tetragonal Ga₈P₅N₃ in I4/mmm, #139
functional: MACE-MPA-0 (machine-learned potential)
maximum zone-centre vibrational frequency of the computational cell: 268.8 1/cm

trigonal hafnium niobium nitride (HfNbN₂) in P3̄m1, #164
functional: PBE
density of states within about 0.2 eV of the Fermi energy: 0.276 states/eV per atom